Calculated properties

Q: What does r²SCAN give for LaBS3 in Pna21 (at 600 K)?
A: The wavenumber below which modes carry 50% of the heat in a polycrystal with 100 nm grains is 45 cm⁻¹ and the wavenumber below which modes carry 90% of the heat in a polycrystal with 100 nm grains is 109 cm⁻¹.

Task: estimate the r²SCAN result for rhombohedral Nb2Ru3Sn2 in R3m (at 300 K).
Answer: wavenumber below which modes carry 50% of the heat in a polycrystal with 100 nm grains 93 cm⁻¹ and wavenumber below which modes carry 90% of the heat in a polycrystal with 100 nm grains 189 cm⁻¹

Q: What does r2SCAN+rVV10 give for trigonal Ga2Mg2S3Te2 in P-3m1 (at 300 K)?
A: The wavenumber below which modes carry 50% of the heat in a polycrystal with 100 nm grains is 65 cm⁻¹ and the wavenumber below which modes carry 90% of the heat in a polycrystal with 100 nm grains is 129 cm⁻¹.

Q: What does r²SCAN give for oldhamite (CaS) (at 300 K)?
A: The wavenumber below which modes carry 50% of the heat in a polycrystal with 100 nm grains is 146 cm⁻¹ and the wavenumber below which modes carry 90% of the heat in a polycrystal with 100 nm grains is 226 cm⁻¹.

Task: estimate the r2SCAN+U result for CaMn2O4 marokite (at 600 K).
Answer: wavenumber below which modes carry 50% of the heat in a polycrystal with 100 nm grains 112 cm⁻¹ and wavenumber below which modes carry 90% of the heat in a polycrystal with 100 nm grains 515 cm⁻¹

Task: estimate the r²SCAN result for Cu2ZnHfS4 in I-42m (at 300 K).
Answer: wavenumber below which modes carry 50% of the heat in a polycrystal with 100 nm grains 45 cm⁻¹ and wavenumber below which modes carry 90% of the heat in a polycrystal with 100 nm grains 88 cm⁻¹

Q: What does r²SCAN give for orthorhombic Ba3Si2Sr in Pmc2_1 (at 300 K)?
A: The wavenumber below which modes carry 50% of the heat in a polycrystal with 100 nm grains is 33 cm⁻¹ and the wavenumber below which modes carry 90% of the heat in a polycrystal with 100 nm grains is 89 cm⁻¹.

Task: estimate the r²SCAN result for trigonal AlBaHSi in P3m1 (at 300 K).
Answer: wavenumber below which modes carry 50% of the heat in a polycrystal with 100 nm grains 83 cm⁻¹ and wavenumber below which modes carry 90% of the heat in a polycrystal with 100 nm grains 282 cm⁻¹

Task: estimate the r²SCAN result for SnSi2O6 in C2/c (at 300 K).
Answer: wavenumber below which modes carry 50% of the heat in a polycrystal with 100 nm grains 97 cm⁻¹ and wavenumber below which modes carry 90% of the heat in a polycrystal with 100 nm grains 297 cm⁻¹

Q: What does r²SCAN give for cubic O4Sc2Sr in Fd-3m (at 300 K)?
A: The wavenumber below which modes carry 50% of the heat in a polycrystal with 100 nm grains is 89 cm⁻¹ and the wavenumber below which modes carry 90% of the heat in a polycrystal with 100 nm grains is 256 cm⁻¹.

Q: What does r²SCAN give for tetragonal GeLi3NaO4 in I4_1/a (at 300 K)?
A: The wavenumber below which modes carry 50% of the heat in a polycrystal with 100 nm grains is 56 cm⁻¹ and the wavenumber below which modes carry 90% of the heat in a polycrystal with 100 nm grains is 143 cm⁻¹.

Q: What does r2SCAN+rVV10 give for monoclinic As3Cd2SbSn2 in C2 (at 600 K)?
A: The wavenumber below which modes carry 50% of the heat in a polycrystal with 100 nm grains is 36 cm⁻¹ and the wavenumber below which modes carry 90% of the heat in a polycrystal with 100 nm grains is 101 cm⁻¹.

Q: What does r2SCAN+rVV10 give for Sn4SeS3 in Pm (at 300 K)?
A: The wavenumber below which modes carry 50% of the heat in a polycrystal with 100 nm grains is 49 cm⁻¹ and the wavenumber below which modes carry 90% of the heat in a polycrystal with 100 nm grains is 111 cm⁻¹.

Task: estimate the r²SCAN result for orthorhombic CrN3Zn2 in Cmc2_1 (at 300 K).
Answer: wavenumber below which modes carry 50% of the heat in a polycrystal with 100 nm grains 86 cm⁻¹ and wavenumber below which modes carry 90% of the heat in a polycrystal with 100 nm grains 170 cm⁻¹

Q: What does r²SCAN give for BaCrTeO6 in C2 (at 300 K)?
A: The wavenumber below which modes carry 50% of the heat in a polycrystal with 100 nm grains is 65 cm⁻¹ and the wavenumber below which modes carry 90% of the heat in a polycrystal with 100 nm grains is 233 cm⁻¹.

Q: What does r²SCAN give for rhombohedral N12NpPa6 in R-3 (at 600 K)?
A: The wavenumber below which modes carry 50% of the heat in a polycrystal with 100 nm grains is 68 cm⁻¹ and the wavenumber below which modes carry 90% of the heat in a polycrystal with 100 nm grains is 183 cm⁻¹.